Simulation summary

r²SCAN ΔSCF predicts that an O atom (neighbours Ga at 1.94 Å (which has 4 O), Zn at 2.00 Å (4 O), In at 2.17 Å (5 O), In at 2.25 Å (5 O); 1.8 Å from the defect) at an O vacancy (charge +2; the missing O was bonded to 2 In and 1 Ga; nearest metals Ga at 1.7 Å, In at 2.5 Å, In at 2.7 Å, Zn at 3.1 Å and In at 3.4 Å) in amorphous InGaZnO4 of low density (4.75 g/cm³) (remark: not checked against measurements; a learned potential made the glass; without the cell's charged background, about 0.2 eV higher per unit of positive charge) has an O 1s chemical shift in binding energy, referenced to the average of all O sites in the defect-free film of 0.67 eV.